DFT results

Formula	Theory	Sn-N bond length to the leaving ligand in the reactant [Å]	sum of Wiberg-Mayer bond orders to the leaving ligand	Relaxed force constant of the breaking bond [N/m]	Bader fragment charge of the leaving ligand before dissociation [e]	Bond snapping energy (electronic, unrelaxed fragments) [kJ mol⁻¹]
the gas-phase reaction SnH2(NMe2)2 → SnH2(NMe2) + NMe2	PBE0-D3(BJ)	2.020	0.82	269	-0.54	265
gas-phase reaction SnMe2(NH2)2 → SnMe2(NH2) + NH2	PBE0-D3(BJ)	2.045	0.81	246	-0.57	323
the gas-phase reaction SnH3(NiPr2) → SnH3 + NiPr2	PBE0-D3(BJ)	2.036	0.83	260	-0.53	258